DFT results

* monoclinic hafnium(IV) oxide, indium–lithium complex (In_Hf–Li_i), charge -1, spin 1/2, about C1 symmetry, nucleus: Hf with 7 O at 2.04 to 2.24 Å, 3.6 Å from the atom with the most spin: r2SCAN on HSE06 geometries (remark: hardly checked against measurements for such a metal; this charge is never the stable one; the orbital term is left out, and may be large; the isotropic part lacks core polarization) isotropic hyperfine coupling constant of ¹⁷⁷Hf 7.67 MHz, ¹⁷⁷Hf dipolar HFC A_dip (A∥ = A_iso + 2A_dip) -0.32 MHz